Calculated properties

formula & space group & system & theory & remark & result \\
\hline
TaCoSi & Pnma, orthorhombic & - & r2SCAN with spin–orbit coupling & The undoped crystal's own electrons and holes change the coefficient by 10 μV/K or more up to 10²¹ per cm³ at 300 K, up to 10²¹ at 600 K and up to 10²¹ at 900 K, and the second set's often at heavier doping and lower temperature too. Those values, of which some even have their sign reversed, hang on the overlap, and on giving electrons and holes the same relaxation time. HSE06 gives these bands no gap & undoped electrical conductivity over relaxation time at room temperature 40 ×10¹⁸ per Ω m s; undoped electrical conductivity over relaxation time at 600 K 44 ×10¹⁸ per Ω m s; undoped electrical conductivity over relaxation time at 900 K 48 ×10¹⁸ per Ω m s \\
Mg3Ta2O8 & C2/c & - & r²SCAN & - & c$_{v}$ at 298 K 0.421 J/g·K \\
LaHBr$_{2}$ & P6$_{3}$/mmc, hexagonal & - & r2SCAN and r2SCAN+rVV10 & - & high-frequency dielectric constant 4.07; ionic contribution to the dielectric constant 2.96; index of refraction (n) 2.02; birefringence 0.230; sub-gap reflectivity R 0.114; high-frequency polarizability α$_{∞}$ 12.2 Å³ per formula unit \\
GaNbO$_{4}$ & P2/c, monoclinic & evaluated at temperature T = 600 K & r²SCAN & - & median mean free path of heat carriers 8.6 nm; v$_{median}$ of heat-carrying phonons 3.4 km/s; median lifetime of heat-carrying phonons 2.3 ps \\
CsZr$_{2}$(AsO$_{4}$)$_{3}$ & R$\bar{3}$c, rhombohedral & - & r²SCAN & without LO-TO splitting & top zone-centre optical mode 1005 1/cm \\
tau7-Fe$_{2}$Al$_{3}$Si$_{3}$ & - & evaluated at temperature T = 300 K & r²SCAN & - & phonon frequency below which 50% of the heat is carried for a grain size of 100 nm 61 1/cm; phonon frequency below which 90% of the heat is carried for a grain size of 100 nm 223 1/cm \\
theta-TaN & P$\bar{6}$m2, hexagonal & evaluated at temperature T = 600 K & r²SCAN & - & third-order force as a percentage of the second-order force for classical thermal displacements 12; four-phonon scattering as a percentage of all scattering of heat-carrying phonons 33; percentage contribution of tunneling to thermal conductivity 0.00 \\
Bi$_{2}$AlCrO$_{6}$ & R3, rhombohedral & - & r2SCAN+U & - & average on-site harmonic force constant for bismuth 178 N/m; average on-site harmonic force constant for aluminum 265 N/m; average on-site harmonic force constant for chromium 359 N/m; average on-site harmonic force constant for oxygen 185 N/m \\